Calculated properties

Mo on CdSe(0001) was studied in r²SCAN, where its interfacial energy σ equals 1.17 J/m2.
Within r2SCAN+rVV10, hexagonal C(0001) grown on monoclinic XeF3(10-1) (remark: this method failed a lab check: work of separation) is found to have an interface separation energy of 0.171 J/m2.
hexagonal WSe2(0001)/rock-salt MgO(100) was studied in r2SCAN+rVV10 with HSE06 band edges, where its VBO (WSe2 relative to MgO) equals 0.944 eV and its CBO (WSe2 relative to MgO) equals -4.33 eV.
Within r²SCAN, orthorhombic Ti2GaGe3 [C222] is found to have a B0 of 119 GPa.
Within r2SCAN+rVV10, bcc Li(110) grown on hexagonal Ti2AlC(0001) is found to have an interface separation energy of 2.07 J/m2, a closest atomic contact across the interface of 2.76 Å and a contact potential difference of -1.57 eV.
hexagonal V2AlC(0001) grown on NaTl-type LiGa(111) was studied in r2SCAN+rVV10, where its interface separation energy equals 2.38 J/m2, its closest atomic contact across the interface equals 2.46 Å and its contact potential difference equals 1.75 eV.
Within r2SCAN+rVV10, bcc Li(110) grown on tetragonal MnGa(110), fit 3 is found to have an interface separation energy of 1.78 J/m2, a closest atomic contact across the interface of 2.61 Å and a contact potential difference of -1.25 eV.
WSSe monolayer (S side down) contacted by PdBi2 was studied in r2SCAN+rVV10 with HSE06 band edges (remark: this method failed a lab check: a barrier's change between two contacts, against spectra), where its ΦBn equals 0.272 eV and its ΦBp equals 1.66 eV.
orthorhombic PtGe2(101) grown on bcc W(110), fit 2 was studied in r2SCAN+rVV10, where its interface separation energy equals 3.67 J/m2, its closest atomic contact across the interface equals 2.49 Å and its contact potential difference equals -0.155 eV.
Within HSE06+SOC, the InAlP (56.25% In)/GaAs interface (substrate: GaAs(001)) is found to have a CBO (GaAs relative to In0.5625Al0.4375P) of -0.217 eV, a VBO (In0.5625Al0.4375P relative to GaAs) of -0.682 eV, a calculated band gap of In0.5625Al0.4375P of 2.20 eV and a calculated band gap of GaAs of 1.30 eV.
Within r2SCAN+rVV10, orthorhombic AuSn4(110) grown on chalcopyrite AgInTe2(001), fit 2 (remark: this method failed a lab check: work of separation) is found to have an interface separation energy of 0.876 J/m2.
Within r2SCAN+rVV10, Pnnm RuP2(010) on Fd-3m Si(100), fit 3 is found to have a closest atomic contact across the interface of 2.24 Å and an interfacial dipole of 0.186 eV.
Within r2SCAN+rVV10, Cmc21 WP2(010) on Im-3m Nb(110) is found to have an interface separation energy of 4.01 J/m2, a closest atomic contact across the interface of 2.39 Å and a contact potential difference of 0.397 eV.
Within r2SCAN+rVV10, tetragonal HfO2(100) grown on cubic InAs(110) is found to have an interface separation energy of 0.833 J/m2, a closest atomic contact across the interface of 2.02 Å and an interfacial dipole of -1.51 eV.
Within r2SCAN+rVV10, γ-Sr2GeSe4(100) grown on cubic Si(110) is found to have an interface separation energy of 0.839 J/m2, a closest atomic contact across the interface of 2.34 Å and an interfacial dipole of -1.83 eV.
Within r2SCAN+rVV10 with HSE06 band edges, P63/mmc WS2(0001) on Pm-3m RbAu(110) is found to have a VBO (WS2 relative to RbAu) of -1.75 eV and a CBO (WS2 relative to RbAu) of -0.427 eV.
Within r2SCAN+rVV10, hexagonal Hf(0001) grown on trigonal SrZn2As2(0001) is found to have a closest atomic contact across the interface of 2.67 Å and an interfacial dipole of 0.641 eV.
orthorhombic Rb2S3(110) contacted by cubic TaC(100) was studied in r2SCAN+rVV10 with HSE06 band edges (remark: this method failed a lab check: a barrier's change between two metals on one substrate), where its ΦBn equals 0.713 eV and its ΦBp equals 1.68 eV.
orthorhombic PbGa2O4 [Ama2] was studied in HSE, where its calculated smallest direct band-gap energy Eg,dir equals 4.80 eV and its calculated Eg (with SOC) equals 4.54 eV.
Within r2SCAN+rVV10, orthorhombic Y3TaO7(100) grown on orthorhombic YAlO3(100) is found to have an interface separation energy of 1.81 J/m2, a closest atomic contact across the interface of 1.91 Å and an interfacial dipole of -1.88 eV.
Within r2SCAN+rVV10, P-31m CaSb2O6(11-20) on R-3m BaTiF6(11-20) is found to have an interface separation energy of 0.982 J/m2, a closest atomic contact across the interface of 1.85 Å and an interfacial dipole of 0.598 eV.
Within r2SCAN+rVV10, Cr(110) deposited on rock salt-type KBr(001) is found to have a vertical distance across the interface of 2.71 Å.
Within r2SCAN+rVV10 with HSE06 band edges, ZrS2 on PdSe2 (remark: this method failed a lab check: barrier for holes) is found to have a VBO (PdSe2 relative to ZrS2) of 0.913 eV.
cubic SrTiO3(100) contacted by bcc K(110) was studied in r2SCAN+rVV10 with HSE06 band edges (remark: this method failed a lab check: a barrier's change between two metals on one substrate), where its ΦBn equals 0.0915 eV and its ΦBp equals 3.24 eV.